Computed values

Sc5Ga3 [C2/m] | r2SCAN, with independent particles | film's extinction coefficient k at 248 nm 1.80 | film's refractive index n at 248 nm 2.32